First-principles data

MgB in R-3m
functional: r²SCAN+rVV10
shear modulus: 66 GPa
Young's modulus (Y): 160 GPa

SrNb8O14 in Pbam
functional: r²SCAN
shear modulus: 108 GPa
Young's modulus (Y): 272 GPa

PdGe2 in Pnnm
functional: r²SCAN
shear modulus: 48 GPa
Young's modulus (Y): 126 GPa

tetragonal Co3Th4Sb8 in P-4m2
functional: r²SCAN+rVV10
shear modulus: 50 GPa
Young's modulus (Y): 128 GPa

corundum-type Ta2Mg4O9 in P-3c1
functional: r²SCAN+rVV10
shear modulus: 87 GPa
Young's modulus (Y): 223 GPa

NiSb2O6 in P42/mnm
functional: r²SCAN
shear modulus: 102 GPa
Young's modulus (Y): 263 GPa

trigonal BaGeTeO6 in P312
functional: r²SCAN+U
shear modulus: 50 GPa
Young's modulus (Y): 129 GPa

cubic ordered Hf0.25Ti0.75N in Pm-3m
functional: r²SCAN
shear modulus: 189 GPa
Young's modulus (Y): 467 GPa

orthorhombic Sc4CP2 in Pbam
functional: GGA-PBEsol
shear modulus: 65 GPa
Young's modulus (Y): 162 GPa

monoclinic NbSbO5 in Cc
functional: r²SCAN
shear modulus: 26 GPa
Young's modulus (Y): 64 GPa

tetragonal Ni6FeTi in P4/mmm
functional: r²SCAN
shear modulus: 104 GPa
Young's modulus (Y): 268 GPa

CrVO4-type GaPO4
functional: r²SCAN+U
shear modulus: 82.9 GPa
Young's modulus (Y): 203 GPa

tetragonal CoCuBr4 in I-4
functional: r²SCAN
shear modulus: 6 GPa
Young's modulus (Y): 15 GPa

tetragonal InLa5Te4 in I4/m
functional: r²SCAN+rVV10
shear modulus: 28 GPa
Young's modulus (Y): 73 GPa

tetragonal MgAg2GeS4 in I-4
functional: r²SCAN+rVV10
shear modulus: 15 GPa
Young's modulus (Y): 41 GPa

trigonal Sn2Sb2Te5 in P-3m1
functional: r²SCAN+rVV10
shear modulus: 24 GPa
Young's modulus (Y): 58 GPa

rhombohedral ordered ScSe0.8S0.2 in R-3m
functional: r²SCAN
shear modulus: 47 GPa
Young's modulus (Y): 121 GPa

tetragonal SnLa2O2 in I4/mmm
functional: r²SCAN
shear modulus: 32 GPa
Young's modulus (Y): 81 GPa

hexagonal GaCdDy in P-62m
functional: r²SCAN
shear modulus: 55 GPa
Young's modulus (Y): 134 GPa

CaTm3Mn4Si4 in P4mm
functional: r²SCAN
shear modulus: 59 GPa
Young's modulus (Y): 143 GPa

Zr4NiP in P4/mcc
functional: r²SCAN
shear modulus: 52 GPa
Young's modulus (Y): 137 GPa

triclinic CoSbP2O8 in P-1
functional: r²SCAN+U+rVV10
shear modulus: 38 GPa
Young's modulus (Y): 96 GPa

KLiS in P4/nmm
functional: r²SCAN
shear modulus: 19 GPa
Young's modulus (Y): 47 GPa

Y2MgGe2 in P4/mbm
functional: r²SCAN
shear modulus: 62 GPa
Young's modulus (Y): 147 GPa